DFT results

HSE06 gives orthorhombic IrPS (Pmn2_1) a calculated min. direct gap of 2.92 eV.